When AlP [Pbam] is calculated with r²SCAN, the net moment is 0.00 μB/atom. We ran r²SCAN on BiHf3 [No. 82] and found that its net moment is 0.00 μB/atom.